First-principles data

Q: What does r²SCAN+rVV10 give for SrCl2·6H2O (P321)?
A: The 2p orbital population per O atom (occupied states) is 5.0, the centre of gravity of the occupied O 2p states with respect to the top of the valence band is -3.53 eV, the 1s orbital population per H atom (occupied states) is 0.4, the centre of gravity of the occupied H 1s states with respect to the top of the valence band is -6.41 eV, the 3p orbital population per Cl atom (occupied states) is 5.6 and the centre of gravity of the occupied Cl 3p states with respect to the top of the valence band is -0.59 eV.

Q: What does HSE06 give for NbH10C4OS2Cl3 (P1)?
A: The theoretical E_gap is 3.2 eV.

Task: estimate the r²SCAN+rVV10 result for Na2PSe2S (C2/m).
Answer: mean Bader basin volume V_Bader of Na 9.6 Å³, mean Bader basin volume V_Bader of P 13.6 Å³, mean Bader basin volume V_Bader of Se 39.2 Å³ and mean Bader basin volume V_Bader of S 34.4 Å³

Task: estimate the r²SCAN+U result for FeMn7O10Cl3 (Fm-3m).
Answer: electron DOS effective mass 0.63 mₑ, CB effective density of states at 300 K 1.3e+19 cm^-3, spacing of the two lowest conduction bands in the spin channel of the CBM 0.34 eV, energy separation to the opposite-spin conduction band minimum 1.39 eV, hole effective mass 13 mₑ and density of states effective mass of holes 12 mₑ

Task: estimate the r²SCAN result for RbPaN2 (R-3m).
Answer: electron DOS effective mass 1.6 mₑ, CB effective density of states at 300 K 5.1e+19 cm^-3, energy distance from the lowest conduction band to the next 1.08 eV, hole effective mass 0.93 mₑ, density of states effective mass of holes 2.9 mₑ and NV (300 K) 1.2e+20 cm^-3

Task: estimate the r²SCAN+rVV10 result for MnHo6Te2 (P-62m).
Answer: intraband plasma frequency 1.79 eV, RMS Fermi velocity 2.74 ×10⁵ m/s, ρ0λ product 47.1 ×10⁻¹⁶ Ω m², lowest plasma frequency ωp 1.48 eV, max. plasma freq. 2.30 eV and resistivity–mean free path product along the best axis 30.3 ×10⁻¹⁶ Ω m²

Task: estimate the r²SCAN result for Cu5AuZn7 (Imm2).
Answer: maximum ρλ over the transport axes 13.8 ×10⁻¹⁶ Ω m²

Task: estimate the r²SCAN result for LuHS (P-6m2).
Answer: mean Bader basin volume V_Bader of Lu 12.7 Å³, mean Bader basin volume V_Bader of H 6.5 Å³ and mean Bader basin volume V_Bader of S 22.7 Å³

Task: estimate the r²SCAN+SOC result for Fe6AlGe (P4/mmm).
Answer: magnetocrystalline anisotropy K 1.98 MJ/m³, magnetocrystalline anisotropy energy 0.20 meV per magnetic atom, anisotropy field Ba 2.7 T, dimensionless magnetic hardness (κ) 0.87, upper limit of the energy product 652 kJ/m³ and spin magnetization 1.81 T

Q: What does r²SCAN give for GaLaCa (Cmcm)?
A: The width of the hyperbolic region is 0.00 eV and the absorptive part ε2 of the interband dielectric function averaged from 800 to 2500 nm is 30.

Task: estimate the r²SCAN+rVV10 shifted to the HSE06 gap result for Ca2Ba2Sb2S (I4/mmm).
Answer: long-wavelength refractive index 2.89, optical dielectric constant 8.34, refractive index n (λ = 589 nm) 3.52, static electronic birefringence 0.161, birefringence (λ = 589 nm) 0.107 and direct absorption edge (α = 1 μm⁻¹) 1.12 eV

Q: What does r²SCAN shifted to the HSE06 gap give for Ti3LiNaO7 (Fmmm)?
A: The long-wavelength refractive index is 2.12, the optical dielectric constant is 4.49, the refractive index n (λ = 589 nm) is 2.19, the static electronic birefringence is 0.030, the birefringence (λ = 589 nm) is 0.035 and the V-number is 23.

Q: What does r²SCAN+rVV10 give for RuBr4F6 (P21/c)?
A: The 4d orbital population per Ru atom (occupied states) is 5.2, the centre of gravity of the occupied Ru 4d states with respect to the top of the valence band is -5.10 eV, the 4p orbital population per Br atom (occupied states) is 4.7, the centre of gravity of the occupied Br 4p states with respect to the top of the valence band is -2.49 eV, the 2p orbital population per F atom (occupied states) is 5.5 and the centre of gravity of the occupied F 2p states with respect to the top of the valence band is -3.93 eV.

Task: estimate the r²SCAN result for Al2AmCmO6 (Imm2).
Answer: electron effective mass along b 2.1 mₑ, electron effective mass along c 5.3 mₑ and electron effective mass along [100] 5.7 mₑ

Task: estimate the r²SCAN+rVV10 result for C8H16Cl5NbO2 (P-1).
Answer: shortest H–C bond length 1.08 angstrom, shortest C–O bond length 1.30 angstrom, shortest C–C distance 1.37 angstrom, shortest Nb–O bond length 1.84 angstrom and shortest Nb–Cl bond length 2.36 angstrom

Q: What does r²SCAN give for Ga6Cu (Cmcm)?
A: The average Cu Bader charge is -0.40 e and the average Ga Bader charge is 0.07 e.